DFT results

crystal  system  functional  remark  result
pristine W(110)  reaction HfCp(NMe2)3 → C11H22HfN3* + H* (by C-H scission; HfCp(NMe2)3 = (cyclopentadienyl)tris(dimethylamido)hafnium) at a full inhibitor layer of butyltrihydroxysilane (bound by Si(nBu)(OH)3 → SiC4H11O3* + ½ H2; 5.4 per nm²), 1.48 nm² cell, gas at 10 Pa  transition-state theory on optB88-vdW//r2SCAN+rVV10  not checked against measurements; a surface atom is drawn up, over an unknown barrier; from a constrained structure, not a true saddle; its electronic state is in doubt; the final products' energy is unknown; with estimated vibrations  log10 of the net rate per site in s⁻¹, ignoring competing reactions (150 °C) -113.5; log10 of the net rate per site in s⁻¹, ignoring competing reactions (250 °C) -93.2; log10 of the net rate per site in s⁻¹, ignoring competing reactions (350 °C) -79.3
hydroxylated wurtzite ZnO(0001), with 5.6 bridging OH per nm²  bis(ethylcyclopentadienyl)ruthenium adsorbed on a full inhibitor layer of aniline (bound by aniline + OH* → C6H6N* + H2O; 4.9 per nm²), 1.44 nm² cell  transition-state theory on rev-vdW-DF2//r2SCAN+rVV10  not checked against measurements; the polar slab has an unscreened field; with estimated vibrations  Arrhenius activation energy of molecular desorption (250 °C) 0.57 eV; log10 of the rate constant of molecular desorption in s⁻¹ (150 °C) 11.4; log10 of the rate constant of molecular desorption in s⁻¹ (250 °C) 12.8
TiN(111), with a full layer of O in the places of the next N, and H on one O in three  reaction O-H* + Hf(MeCp)2Me2 → O-Hf(MeCp)2Me* + CH4 (Hf(MeCp)2Me2 = dimethylbis(methylcyclopentadienyl)hafnium), 1.62 nm² cell  rev-vdW-DF2//r2SCAN+rVV10  not checked against measurements  reaction energy (from the separated reactants to the separated products) -1.73 eV
bare Mo(110)  reaction CH3O3S* + H2 → MeSO3H + H* at a full inhibitor layer of methanesulfonic acid (bound by MeSO3H → CH3SO3* + ½ H2; 5.9 per nm²), 1.54 nm² cell, gas at 10 Pa  transition-state theory on rev-vdW-DF2//r2SCAN+rVV10  r2SCAN+rVV10 missed its lab check on layers' densities and losses; a higher saddle may lie on the way; an unconfirmed saddle; the loss may only thin the layer; with estimated vibrations  log10 of the net rate per site in s⁻¹, ignoring competing reactions (150 °C) -8.1; log10 of the net rate per site in s⁻¹, ignoring competing reactions (250 °C) -5.2; log10 of the net rate per site in s⁻¹, ignoring competing reactions (350 °C) -3.5; log10 of the net rate per site in s⁻¹, ignoring competing reactions (450 °C) -2.4
hydroxylated hexagonal La₂O₃(0001) (10.0 OH/nm²)  reaction O-H* + HfCp(NMe2)3 → O-Hf(C5H5)(NMe2)2* + HNMe2 (HfCp(NMe2)3 = (cyclopentadienyl)tris(dimethylamido)hafnium), 1.20 nm² cell, gas at 10 Pa  transition-state theory on r2SCAN+rVV10  this method missed its lab check on sticking probabilities; includes a rearrangement of the surface; the slab has a lower form; the surface has many forms, and lower ones may exist  Arrhenius activation energy of the reaction from the adsorbed state (250 °C) 0.23 eV; log10 of the prefactor of the reaction from the adsorbed state in s⁻¹ (250 °C) 13.5; log10 of the rate constant of the reaction from the adsorbed state in s⁻¹ (250 °C) 11.3
amorphous Al2O3 with 7.2 OH per nm²  reaction O-[C3H9Si]* + WOCl4 → O-WOCl3* + [C3H9Si]Cl at a full inhibitor layer of (dimethylamino)trimethylsilane (bound by SiMe3(NMe2) + H* → SiC3H9* + C2H7N; 2.7 per nm²), less one molecule per cell,, 1.11 nm² cell  r2SCAN+rVV10  one patch of a glass that a learned potential made; the slab has a lower form  Bader charge of the reacting O atom at the transition state -1.40 e; Bader charge of the reacting Si atom at the transition state 2.90 e; Bader charge of the reacting W atom at the transition state 2.75 e; Bader charge of the reacting Cl atom at the transition state -0.65 e
(110) face of silicon in which every outermost atom carries one hydrogen atom  reaction Si-H* + MoCl5 → Si-MoCl4* + HCl, 1.25 nm² cell, gas at 10 Pa  transition-state theory on rev-vdW-DF2//r2SCAN+rVV10  this method missed its lab check on sticking probabilities; a spin crossing wasn't calculated  log10 of the net rate per site in s⁻¹, ignoring competing reactions (150 °C) -8.4; log10 of the net rate per site in s⁻¹, ignoring competing reactions (250 °C) -6.3; log10 of the net rate per site in s⁻¹, ignoring competing reactions (350 °C) -4.9; log10 of the net rate per site in s⁻¹, ignoring competing reactions (450 °C) -3.9
Ru(0001)-(2×2)-O (0.25 ML, hcp sites)  reaction HfCl4 → HfCl3* + Cl* at a full inhibitor layer of aniline (bound by aniline → C6H6N* + ½ H2; 4.0 per nm²), less one molecule per cell,, 1.76 nm² cell  r2SCAN+rVV10  not checked against measurements; from a constrained structure, not a true saddle  transition-state energy (relative to the separated reactants) -2.16 eV; activation barrier (from the adsorbed state) 0.05 eV; shift of the transition-state energy by the inhibitor (inhibited less uninhibited surface, each at its best site) 0.15 eV
bare (001) face of TiSi₂ in the C54 structure (Strukturbericht notation)  reaction [C2H5O]* + MoCl5 → Cl* + [C2H5O]MoCl4* at a full inhibitor layer of ethanol (bound by EtOH → C2H5O* + H*; 5.1 per nm²), less one molecule per cell,, 1.57 nm² cell  rev-vdW-DF2//r2SCAN+rVV10  not checked against measurements; from a constrained structure, not a true saddle; the slab has a lower form  transition-state energy (relative to the separated reactants) -1.08 eV; activation barrier (from the adsorbed state) 1.11 eV
bare WC(0001), ending in W  reaction Mo(CO)6 → Mo(CO)5* + CO*, 0.88 nm² cell  optB88-vdW//r2SCAN+rVV10  r2SCAN+rVV10 missed its lab check on barriers; a lower path may exist  activation barrier (from the adsorbed state) 4.06 eV; transition-state energy (relative to the separated reactants) -0.37 eV
pristine Co(0001)  reaction CoCp(CO)2 → C7H4CoO2* + H* (by C-H scission; CoCp(CO)2 = dicarbonyl(cyclopentadienyl)cobalt), 0.84 nm² cell  optB88-vdW//r2SCAN+rVV10  not checked against measurements; other bonds change too  reaction energy (from the separated reactants to the adsorbed products, with the surface annealed) -1.82 eV
amorphous SiO₂ with a methylated surface, used as a model of SiOCH, having 2.8 Si-CH₃ and 1.4 OH per square nanometer  reaction O-H* + Ir(MeCp)(chd) → O-Ir(MeCp)(chd·H)* (Ir(MeCp)(chd) = (1,3-cyclohexadiene)(methylcyclopentadienyl)iridium), 1.45 nm² cell, gas at 10 Pa  transition-state theory on rev-vdW-DF2//r2SCAN+rVV10  this method missed its lab check on sticking probabilities; one patch of a glass that a learned potential made; the slab may have a lower form  Arrhenius activation energy of the reaction from the adsorbed state (250 °C) 1.30 eV; log10 of the rate constant of the reaction from the adsorbed state in s⁻¹ (250 °C) -1.1; log10 of the reverse rate constant in s⁻¹ (250 °C) 3.1; log10 of the forward rate per site in s⁻¹, ignoring the reverse reaction (250 °C) -9.2
amorphous Si3N4 with 4.3 NH2 and 4.3 NH per nm²  reaction N-H* + HfCl4 → N-HfCl3* + HCl at a full inhibitor layer of phenol (bound by phenol → C6H5O* + H*; 1.7 per nm²), less one molecule per cell,, 1.16 nm² cell, gas at 10 Pa  transition-state theory on ωB97M-V//r2SCAN+rVV10  not checked against measurements; its edge-sharing tetrahedra may be unusually reactive; one patch of a glass that a learned potential made; the slab has a lower form; with estimated vibrations  log10 of the net rate per site in s⁻¹, ignoring competing reactions (150 °C) 3.8; log10 of the net rate per site in s⁻¹, ignoring competing reactions (250 °C) 4.1; log10 of the net rate per site in s⁻¹, ignoring competing reactions (350 °C) 4.1
bare Cu(111)  reaction Ru(tmm)(CO)3 → Ru(tmm)(CO)2* + CO* (Ru(tmm)(CO)3 = tricarbonyl(trimethylenemethane)ruthenium) at a full inhibitor layer of (dimethylamino)dimethyl(octyl)silane (bound by SiMe2(nOct)(NMe2) → SiC12H28N* + ½ H2; 1.3 per nm²), less one molecule per cell,, 1.48 nm² cell, gas at 10 Pa  transition-state theory on r2SCAN+rVV10  not checked against measurements; the product can fall back, so it assumes a further step that takes 1 s; with estimated vibrations  log10 of the net rate per site in s⁻¹, ignoring competing reactions (150 °C) 4.1; log10 of the net rate per site in s⁻¹, ignoring competing reactions (250 °C) 2.2; log10 of the net rate per site in s⁻¹, ignoring competing reactions (350 °C) -0.2
amorphous Ta2O5 with 4.7 OH per nm², carrying the product of O-H* + Ru(cymene)(chd) → O-Ru(cymene)(chd·H)*  reaction Ru(cymene)(chd·H)* + H2 → Ru(chd·H)(H2)* + cymene (with the co-reactant's H-H bond parted), 1.27 nm² cell  r2SCAN+rVV10  not checked against measurements; a lower path may exist; an approximate top, which may be no true saddle; an unconfirmed saddle; one patch of a glass that a learned potential made; the slab has a lower form  activation barrier (from the adsorbed state) 1.12 eV; transition-state energy (relative to the separated reactants) 0.98 eV
disordered RuO2 layer on Ru(0001), with 3.8 OH per nm² (a model of ruthenium's native oxide)  reaction O-H* + hexyne → O-(hexyne·H)* (hexyne = 3-hexyne), 1.57 nm² cell  r2SCAN+rVV10  this method missed its lab check on barriers; a structure isn't fully relaxed; its electronic state is in doubt; one patch of a glass that a learned potential made; other bonds change too; the path was followed in a higher electronic state  largest barrier from a minimum on the path itself 1.64 eV